Q: What does DFT-PBEsol give for the potassium chromium selenide K₂CrSe₂ (Ibam, #72) (remark: not the ground state)?
A: The mean atomic volume is 29 Å^3/atom.

Task: estimate the DFT (LDA) result for CaZrP₂O₈ (C2/m, #12).
Answer: conduction-band effective mass 1.55 m_0

Task: estimate the r2SCAN+D3(BJ) result for the palladium vanadium telluride PdV₂Te₆ (C2/m, #12).
Answer: mean atomic volume 25 Å^3/atom

Q: What does DFT-PBEsol give for Ba2GeO4 (Ama2) (remark: doubtful)?
A: The directional harmonic mean hole mass ⟨1/m_h*⟩⁻¹ is 1.611 m_0.

Q: What does DFT-r2SCAN give for GaAl6N4As3 (R3m)?
A: The calculated density is 4.002 g/cm³, the mean nearest-neighbor separation is 2.044 Å, the cell length a is 3.462 Å, the c-axis lattice parameter is 61.45 Å and the ⟨d_NN⟩ (N site, 4-fold coordination) is 2.027 Å.

Task: estimate the DFT-r2SCAN result for the barium hafnium oxide Ba₅Hf₄O₁₃ (I4/mmm, #139).
Answer: conduction-band effective mass 0.51 m_0

Task: estimate the DFT-r2SCAN result for the vanadium arsenide VAs (I4₁md, #109).
Answer: bulk modulus B_0 160 GPa

Q: What does r2SCAN+D3(BJ) give for Hf₂NbS₃Te₃ (P3m1, #156) (under biaxial strain of -1% in the (0001) plane)?
A: The mean atomic volume is 25 Å^3/atom.

Q: What does DFT-PBEsol give for intermetallic Sc₂Co₉Ga (P4/mmm, #123)?
A: The mean atomic volume is 12 Å^3/atom.

Task: estimate the PET-OMat-S (machine-learned potential) result for BaLi₂GeS₄ (P-42₁m, #113).
Answer: formation energy from the elements -0.9 eV per atom

Task: estimate the PBEsol+SOC result for EuMnAlIn2 (P4/mmm).
Answer: net magnetic moment μ 1.4 μ_B/atom

Q: What does DFT-PBEsol give for double perovskite Ca₂CoTeO₆ (ferromagnetic)?
A: The net magnetic moment μ is 0.3 μ_B/atom.

Task: estimate the HSE12s result for intermetallic TaPtNi₂ (P4/mmm, #123).
Answer: mean atomic volume 13 Å^3/atom

Q: What does DFT-PBEsol give for In2Al3AsBi4 (R3m) (on the lattice of In2Al3AsSb4)?
A: The elastic modulus C44 is 17.18 GPa, the ν_VRH is 0.353, the polycrystalline longitudinal sound velocity is 3.565 km/s, the isotropic aggregate V_S is 1.701 km/s and the Debye temperature from elastic constants is 183.4 K.

Q: What does DFT-PBEsol give for the lanthanum scandium phosphide LaScP₂ (R-3m, #166)?
A: The density of states N(E) averaged over approximately E_F ± 0.2 eV is 0.148 states/eV per atom.

Q: What does LDA+U give for intermetallic NaMg₅ (P6/mmm, #191)?
A: The mean atomic volume is 26 Å^3/atom.

Task: estimate the PET-OMAD-S (machine-learned potential) result for Ca₄BiS₂Cl (I4/mmm, #139).
Answer: lowest q = 0 optical phonon frequency ν_opt (minus sign if imaginary) 57.11 cm⁻¹

Q: What does GW (G0W0 from r2SCAN) give for the potassium calcium bromide K₂CaBr₄ (I4/mmm, #139)?
A: The theoretical band gap E_g is 6.5 eV.

Q: What does GW (G0W0 from r2SCAN) give for the lithium bismuth antimonide Li₉BiSb₂ (Immm, #71) (remark: doubtful: the k-mesh, or the interpolation on it, may be too coarse)?
A: The theoretical band gap E_g is 1.1 eV.

Task: estimate the DFT-r2SCAN result for intermetallic Mo₂Al₃ (I4/mmm, #139) ((001) in-plane biaxial strain of +2.4%, no out-of-plane cell relaxation).
Answer: density of states N(E) averaged over approximately E_F ± 0.2 eV 0.456 states/eV per atom, strain energy E_s 16.83 meV atom⁻¹ and average in-plane normal stress (+ tensile, − compressive) 7.162 GPa

Task: estimate the DFT-HSE06 result for the hafnium magnesium carbide Hf₂Mg₂C (R-3m, #166).
Answer: density of states N(E) averaged over approximately E_F ± 0.2 eV 0.310 states/eV per atom

Q: What does rev-vdW-DF2 give for the cadmium tin oxide CdSnO₂ (Pmn2₁, #31) (+1.5% axial strain along [010] at fixed cross-section)?
A: The strain energy E_s is 0.230 meV atom⁻¹ and the tension-positive uniaxial stress is 0.569 GPa.

Q: What does TM give for intermetallic Fe₃Co₃Pd₂ (P4mm, #99) (at p = 9 GPa)?
A: The density of states N(E) averaged over approximately E_F ± 0.2 eV is 0.564 states/eV per atom, the spin polarization around the Fermi energy is -49.26 % and the highest spin magnetic moment among all atomic sites is 2.866 Bohr magnetons.

Q: What does RPA@PBEsol give for TiN (F-43m) (remark: doubtful: it includes the strain energy of another functional's geometry)?
A: The formation energy from the elements is -1.4 eV per atom.
Measurements on TiN (cubic, Fm-3m) find a formation enthalpy of -336.4 kJ/mol (298 K).

Q: What does HLE17 give for Cu₂Bi₂ZrO₄Se₂ (I4/mmm, #139)?
A: The conduction-band effective mass is 0.29 m_0.

Task: estimate the PET-OMat-S (machine-learned potential) result for the calcium magnesium rhodium oxide Ca₂MgRhO₆ (R-3, #148) (under biaxial strain of -3.6% in the (0001) plane) (remark: not the ground state).
Answer: mean atomic volume 11 Å^3/atom

Task: estimate the PBEsol+D3 result for RbIBr2 (R-3m).
Answer: lowest q = 0 optical phonon frequency ν_opt (minus sign if imaginary) 35.85 cm⁻¹

Task: estimate the WC result for intermetallic AuInSn (P4mm, #99) (at p = 4 GPa) (remark: doubtful: the k-mesh, or the interpolation on it, may be too coarse).
Answer: density of states N(E) averaged over approximately E_F ± 0.2 eV 0.462 states/eV per atom

Task: estimate the DFT-HSE06 result for Ba2UP2O10 (C2/m) (+2.25% biaxial strain in the (100) plane, other dimensions held).
Answer: mean nearest-neighbor separation 1.731 Å, shortest Ba–neighbor distance in the first coordination shell 2.647 Å and longest center-to-vertex distance in the Ba coordination polyhedron 3.354 Å

Q: What does DFT-PBEsol give for NbVCo6 (P-6m2)?
A: The formation energy from the elements is -0.2 eV per atom.

Task: estimate the OFR2 result for Ge4STe3 (R3m) (+0.5% biaxial strain in the (0001) plane).
Answer: strain energy E_s 0.125 meV atom⁻¹ and average in-plane normal stress (+ tensile, − compressive) 0.304 GPa

Task: estimate the rev-vdW-DF2 result for the zirconium tantalum tin sulfide ZrTaSnS₆ (Cm, #8) (under biaxial strain of +1% in the (001) plane).
Answer: theoretical band gap E_g 0.0 eV